{"formula": "gas-phase dissociative ionization e⁻ + HfEtCl → HfEt⁺ (rearranged) + Cl + 2 e⁻", "xc": "B2GP-PLYP-D3(BJ)//ωB97X-D3(BJ)", "remark": "not checked against measurements; the spin-orbit correction may lower a closed shell slightly too much", "thermodynamic threshold (T = 0 K) [eV]": 11.56}
{"formula": "the gas-phase ion-pair formation e⁻ + MoCp2F2 → MoCp2F⁺ + F⁻ + e⁻", "xc": "B2GP-PLYP-D3(BJ)//ωB97X-D3(BJ)", "remark": "not checked against measurements", "thermodynamic threshold (T = 0 K) [eV]": 6.61}
{"formula": "gas-phase dissociative ionization e⁻ + Hf(OMe)2 → Hf(OMe)⁺ + OCH3 + 2 e⁻", "xc": "B2GP-PLYP-D3(BJ)//ωB97X-D3(BJ)", "remark": "not checked against measurements", "thermodynamic threshold (T = 0 K) [eV]": 11.33}
{"formula": "the gas-phase dissociative ionization e⁻ + ZnClBr → ZnBr + Cl⁺ + 2 e⁻", "xc": "r2SCAN-D4//ωB97X-D3(BJ)", "remark": "not checked against measurements", "thermodynamic threshold (T = 0 K) [eV]": 17.36}
{"formula": "gas-phase dissociative electron attachment e⁻ + BeMe2 → BeMe⁻ + CH3", "xc": "PBE0-D3(BJ)//ωB97X-D3(BJ)", "remark": "not checked against measurements", "thermodynamic threshold (T = 0 K) [eV]": 3.36}
{"formula": "the gas-phase dissociative electron attachment e⁻ + Ru(CO)3(PH3) → Ru(CO)3⁻ + PH3", "xc": "r2SCAN-D4//ωB97X-D3(BJ)", "remark": "not checked against measurements", "thermodynamic threshold (T = 0 K) [eV]": -0.40}
{"formula": "HfI + I⁺ + 2e⁻ channel in the electron ionization of gas-phase HfI2", "xc": "B2GP-PLYP-D3(BJ)//ωB97X-D3(BJ)", "remark": "not checked against measurements; includes a large, rough spin-orbit shift; spin-contaminated", "thermodynamic threshold (T = 0 K) [eV]": 14.20}
{"formula": "MoCl4 + F⁺ + 2e⁻ channel in the electron ionization of gas-phase MoFCl4", "xc": "B2GP-PLYP-D3(BJ)//ωB97X-D3(BJ)", "remark": "not checked against measurements", "thermodynamic threshold (T = 0 K) [eV]": 20.75}
{"formula": "the gas-phase dissociative electron attachment e⁻ + Hf(NMe2)3(OiPr) → Hf(NMe2)3 + OiPr⁻", "xc": "r2SCAN-D4//ωB97X-D3(BJ)", "remark": "not checked against measurements", "thermodynamic threshold (T = 0 K) [eV]": 3.47}
{"formula": "VI⁺ formation from gas-phase VI2 (e⁻ + VI2 → VI⁺ + I + 2e⁻)", "xc": "r2SCAN-D4//ωB97X-D3(BJ)", "remark": "not checked against measurements; includes a large, rough spin-orbit shift", "thermodynamic threshold (T = 0 K) [eV]": 10.57}
{"formula": "gas-phase dissociative ionization e⁻ + Ru(C2Me2)(CO)3 → Ru(C2Me2)(CO)2⁺ (rearranged) + CO + 2 e⁻", "case": "C2Me2: 2-butyne", "xc": "r2SCAN-D4//ωB97X-D3(BJ)", "remark": "not checked against measurements", "thermodynamic threshold (T = 0 K) [eV]": 9.08}
{"formula": "IrF + O⁺ + 2e⁻ channel in the electron ionization of gas-phase IrOF", "xc": "B2GP-PLYP-D3(BJ)//ωB97X-D3(BJ)", "remark": "not checked against measurements; includes a large, rough spin-orbit shift", "thermodynamic threshold (T = 0 K) [eV]": 19.81}